{"compound": "Se_Si at the TiSi(111)/Si(001) interface", "system": "sheet concentration of 0.56×10¹⁴ atoms/cm²", "method": "r2SCAN", "remark": "an idealized interface; this method failed its lab check", "energy of segregation from the silicon interior to the interface [eV]": -2.63, "segregation energy from bulk TiSi [eV]": -1.96, "ΔφBn, doped minus clean interface [eV]": 0.05}